DFT results

* trigonal Pt2S2SeTe [No. 156]: PBE+D3(BJ) DOS within ~0.2 eV of E_F 0.265 states/eV per atom
* hexagonal Ru3W [No. 194], (0001) facet, 8.6 Å slab: DFT-LDA DOS within ~0.2 eV of E_F 1.002 states/eV per atom
* CoReB, (100) slab, ~8 Å thick, outermost Co replaced by Au: DFT-LDA DOS within ~0.2 eV of E_F 0.672 states/eV per atom
* tetragonal SnSi2 [No. 139], (100) facet, 6.7 Å slab: DFT (PBEsol) (remark: doubtful) DOS within ~0.2 eV of E_F 0.494 states/eV per atom
* orthorhombic WHfO4 [No. 65], (010) facet, 13.9 Å slab: DFT-LDA DOS within ~0.2 eV of E_F 0.662 states/eV per atom
* L12 In3Sc [No. 221]: DFT-LDA (remark: doubtful) DOS within ~0.2 eV of E_F 0.515 states/eV per atom, average v_F 5.721 10⁵ m/s
* monoclinic ordered Sn0.75Ge0.25 [No. 15], (001) facet, 4.0 Å slab: WC (remark: doubtful) DOS within ~0.2 eV of E_F 0.115 states/eV per atom
* orthorhombic ordered Hf0.5Zr0.5Si2 [No. 51], (100) facet, 5.5 Å slab: DFT (PBE) DOS within ~0.2 eV of E_F 0.480 states/eV per atom
* YAuGe [P63mc], (11-20) surface, 4.4 Å film: DFT (PBEsol) (remark: doubtful) DOS within ~0.2 eV of E_F 0.425 states/eV per atom
* hexagonal Bi3Na [No. 194], (0001) facet, 5.6 Å slab: AM05 DOS within ~0.2 eV of E_F 0.626 states/eV per atom
* orthorhombic PtHfSi2 [No. 31]: DFT (PBE) DOS within ~0.2 eV of E_F 0.303 states/eV per atom
* tetragonal Ga2Sc2Mg [No. 127], (100) facet, 3.6 Å slab: DFT (PBEsol) (remark: doubtful) DOS within ~0.2 eV of E_F 1.187 states/eV per atom
* Mo5W2, (0001) slab, approximately 13 Å thick, {111} in cubic notation: DFT (PBEsol) DOS within ~0.2 eV of E_F 0.785 states/eV per atom
* monoclinic Al6MoTi [No. 12], (010) facet, 5.7 Å slab: rev-vdW-DF2 DOS within ~0.2 eV of E_F 0.639 states/eV per atom
* cubic Ta [No. 229]: DFT (PBE) DOS within ~0.2 eV of E_F 1.304 states/eV per atom, average v_F 6.115 10⁵ m/s
* tetragonal Al2CuNi [No. 123], (110) facet, 10.2 Å slab: DFT (PBEsol) DOS within ~0.2 eV of E_F 0.339 states/eV per atom